Within G0W0 from r2SCAN, Ni7MnO8 (Fm-3m) (start: r²SCAN) is found to have a r2SCAN+G0W0 band gap of 2.48 eV, a spin splitting of the conduction band edge (r2SCAN+G0W0) of 0.00 eV and a valence band edge spin splitting (G0W0 on r2SCAN) of 0.74 eV. Sc3Zr4Pd4 (I4/mmm) was studied in DFT (r2SCAN), where its volume per atom equals 20 Å^3/atom. Heusler Cu2TiAl was studied in DFT (r2SCAN), where its current spin polarization (I_maj − I_min)/(I_maj + I_min) equals 0.00 %, its smallest principal plasma frequency equals 4.88 eV, its maximum plasma frequency over all directions equals 4.88 eV, its resistivity × mean free path (ρλ) equals 11.5 10⁻¹⁶ Ω m², its resistivity–mean free path product along the most favorable axis equals 11.5 10⁻¹⁶ Ω m² and its resistivity × electron MFP, worst axis equals 11.5 10⁻¹⁶ Ω m². Within r2SCAN+rVV10, Lu2Y2C3 (C2) is found to have a bulk modulus B_0 of 92 GPa. K2Sb4O11 (R-3c) was studied in DFT (r2SCAN), where its ρ equals 5.89 g/cm^3, its E_hull (compound itself excluded from the hull) equals 31 meV per atom and its cohesive energy equals 4.17 eV atom⁻¹. HfTa3Si2 (Cmmm) was studied in DFT (r2SCAN), where its bulk modulus B_0 equals 206 GPa. Within DFT (r2SCAN), the (0 0 1) surface of MgFeIr (P4/nmm) is found to have a surface energy per unit area of 0.6 J/m^2. Within DFT (r2SCAN), CoNi3Ge4 (Pm) is found to have an E_form of -0.2 eV atom⁻¹.